First-principles data

With a learned potential, which relaxed it where DFT didn't, we obtain for PtCuB (Cmmm) a volume, as a learned potential alone relaxes it of 12.90 Å³ per atom, a formation energy, as a learned potential alone relaxes it of 0.030 eV per atom and an energy above rivals, as a learned potential alone relaxes it of 184 meV per atom.
Calculations on TiNiBe2 (No. 225) with a learned potential, which relaxed it where DFT didn't yield a volume, as a learned potential alone relaxes it of 10.41 Å³ per atom, a formation energy, as a learned potential alone relaxes it of -0.251 eV per atom and an energy above rivals, as a learned potential alone relaxes it of 91 meV per atom.
With a learned potential, which relaxed it where DFT didn't, we obtain for KMgBO3 (P63/mmc) a volume, as a learned potential alone relaxes it of 10.85 Å³ per atom, a formation energy, as a learned potential alone relaxes it of -2.698 eV per atom and an energy above rivals, as a learned potential alone relaxes it of 60 meV per atom.
Calculations on Tc4Ge (No. 164) with a learned potential, which relaxed it where DFT didn't yield a volume, as a learned potential alone relaxes it of 14.32 Å³ per atom, a formation energy, as a learned potential alone relaxes it of 0.009 eV per atom and an energy above rivals, as a learned potential alone relaxes it of 113 meV per atom.
With a learned potential, which relaxed it where DFT didn't, we obtain for CoCuBeSi (No. 216) a volume, as a learned potential alone relaxes it of 10.16 Å³ per atom, a formation energy, as a learned potential alone relaxes it of -0.190 eV per atom and an energy above rivals, as a learned potential alone relaxes it of 136 meV per atom.
With a learned potential, which relaxed it where DFT didn't, we obtain for HfTaIn5Te (P4/nmm) a volume, as a learned potential alone relaxes it of 24.45 Å³ per atom, a formation energy, as a learned potential alone relaxes it of -0.171 eV per atom and an energy above rivals, as a learned potential alone relaxes it of 72 meV per atom.
Calculations on IrAlSi (No. 216) with a learned potential, which relaxed it where DFT didn't yield a volume, as a learned potential alone relaxes it of 15.72 Å³ per atom, a formation energy, as a learned potential alone relaxes it of -0.594 eV per atom and an energy above rivals, as a learned potential alone relaxes it of 96 meV per atom.
Calculations on BaMg2RhH8 (Pmmm) with a learned potential, which relaxed it where DFT didn't yield a volume, as a learned potential alone relaxes it of 11.06 Å³ per atom, a formation energy, as a learned potential alone relaxes it of -0.378 eV per atom and an energy above rivals, as a learned potential alone relaxes it of 47 meV per atom.
Calculations on LiTh2BN4 (Cm) with the learned potential PET-MAD, at its own relaxed structure and not DFT's yield a volume, as a learned potential alone relaxes it of 14.13 Å³ per atom, a formation energy, as a learned potential alone relaxes it of -1.473 eV per atom and an energy above rivals, as a learned potential alone relaxes it of 87 meV per atom.
Calculations on Ti2W5Co (No. 123) with a learned potential, which relaxed it where DFT didn't yield a volume, as a learned potential alone relaxes it of 15.25 Å³ per atom, a formation energy, as a learned potential alone relaxes it of -0.094 eV per atom and an energy above rivals, as a learned potential alone relaxes it of 36 meV per atom.
With the learned potential PET-MAD, at its own relaxed structure and not DFT's, we obtain for RbZn2F5 (No. 65) a volume, as a learned potential alone relaxes it of 13.16 Å³ per atom, a formation energy, as a learned potential alone relaxes it of -2.721 eV per atom and an energy above rivals, as a learned potential alone relaxes it of 30 meV per atom.
Calculations on ZrCrB2 (No. 62) with a learned potential, which relaxed it where DFT didn't yield a volume, as a learned potential alone relaxes it of 10.80 Å³ per atom, a formation energy, as a learned potential alone relaxes it of -0.620 eV per atom and an energy above rivals, as a learned potential alone relaxes it of 189 meV per atom.
With a learned potential, which relaxed it where DFT didn't, we obtain for Rb2LuZn3Sn3 (No. 156) a volume, as a learned potential alone relaxes it of 29.68 Å³ per atom, a formation energy, as a learned potential alone relaxes it of -0.265 eV per atom and an energy above rivals, as a learned potential alone relaxes it of 82 meV per atom.
Calculations on MgGa4Sb5 (No. 160) with a learned potential, which relaxed it where DFT didn't yield a volume, as a learned potential alone relaxes it of 29.13 Å³ per atom, a formation energy, as a learned potential alone relaxes it of -0.184 eV per atom and an energy above rivals, as a learned potential alone relaxes it of 74 meV per atom.
With a learned potential, which relaxed it where DFT didn't, we obtain for K3Pd2H10 (P4/mmm) a volume, as a learned potential alone relaxes it of 14.52 Å³ per atom, a formation energy, as a learned potential alone relaxes it of -0.105 eV per atom and an energy above rivals, as a learned potential alone relaxes it of 117 meV per atom.
With a learned potential, which relaxed it where DFT didn't, we obtain for LiHo2Ag3Al2 (P-4m2) a volume, as a learned potential alone relaxes it of 18.87 Å³ per atom, a formation energy, as a learned potential alone relaxes it of -0.298 eV per atom and an energy above rivals, as a learned potential alone relaxes it of 49 meV per atom.